First-principles data

Within r²SCAN, HfNbNiP (P21/m) is found to have a ΔHf of -0.92 eV per atom.

Within r²SCAN, ZrRhPdAl (I4̄m2) is found to have a ΔHf of -0.89 eV per atom.

Within r²SCAN, KLiCdS2 (P3m1) is found to have a ΔHf of -1.23 eV per atom.

Within r²SCAN+rVV10, LaAgSnSe3 (Pnma) is found to have a ΔHf of -1.10 eV per atom.

AgAl₂O(BO₃)₂ (C2) was studied in r²SCAN, where its ΔHf equals -2.39 eV per atom.

NaUCl6 (C2/m) was studied in r²SCAN+rVV10, where its ΔHf equals -2.05 eV per atom.

Within r²SCAN, La2RuAg (Fm-3m) is found to have a ΔHf of -0.20 eV per atom.

La₃AsTe₂ (Immm) was studied in r²SCAN+rVV10, where its ΔHf equals -1.87 eV per atom.

Within r²SCAN, PrAuGe (P63mc) is found to have a ΔHf of -0.93 eV per atom.

Within r²SCAN, In₂Ga₉Sn (P4/mmm) is found to have a ΔHf of 0.16 eV per atom.

Within r²SCAN, Sr2Ag5Ga2 (P4/mmm) is found to have a ΔHf of -0.20 eV per atom.

La₆As₅S (C2/m) was studied in r²SCAN+rVV10, where its ΔHf equals -1.97 eV per atom.

CsCo₂PuCl₈ (R32) was studied in r²SCAN+U, where its ΔHf equals -1.69 eV per atom.

Within r²SCAN, AgIn₆Sn₃ (P2₁/m) is found to have a ΔHf of 0.05 eV per atom.

ordered CaMg₂.₅Zn₂.₅ (Pmmm) was studied in r²SCAN, where its ΔHf equals -0.13 eV per atom.

Within r²SCAN+rVV10, Rb2FeCrSe4 (Fddd) is found to have a ΔHf of -0.97 eV per atom.

Within r²SCAN, BaMg₄Ag₂Zn (R3̄m) is found to have a ΔHf of -0.11 eV per atom.

Within r²SCAN, ZrNi₄Ag (F4̄3m) is found to have a ΔHf of -0.32 eV per atom.

Ag₄Br₃F₂ (C2/c) was studied in r²SCAN, where its ΔHf equals -0.72 eV per atom.

Within r²SCAN, Ni₇Ge₂Si (I4/mmm) is found to have a ΔHf of -0.25 eV per atom.

CsCaGaTe₃ (Cmcm) was studied in r²SCAN+rVV10, where its ΔHf equals -1.20 eV per atom.

BaPt₂Cd₄ (P4₂/mnm) was studied in r²SCAN, where its ΔHf equals -0.55 eV per atom.

Within r²SCAN+rVV10, C₁₀H₅IO₃ (P1̄) is found to have a ΔHf of -0.17 eV per atom.

SrZn2Al4 (Cmmm) was studied in r²SCAN, where its ΔHf equals -0.20 eV per atom.

Within r²SCAN+rVV10, K₂Sc₂US₆ (C2/m) is found to have a ΔHf of -1.98 eV per atom.

CeIr₄B₄ (P4₂/n) was studied in r²SCAN, where its ΔHf equals -0.63 eV per atom.

Ag₄Au₄Sn (I4/mmm) was studied in r²SCAN, where its ΔHf equals -0.04 eV per atom.

Within r²SCAN, Zr₃Zn₂Ga₄ (C2/m) is found to have a ΔHf of -0.57 eV per atom.

Within r²SCAN, Pb2B2O5 (P1) is found to have a ΔHf of -2.06 eV per atom.

Within r²SCAN+U, CrTiO₃(OH) (Pmc2₁) is found to have a ΔHf of -2.50 eV per atom.

Ti₃Ni₂Pd₂As₄ (Pm) was studied in r²SCAN, where its ΔHf equals -0.76 eV per atom.

CuPdTeO6 (C2/c) was studied in r²SCAN+U, where its ΔHf equals -0.85 eV per atom.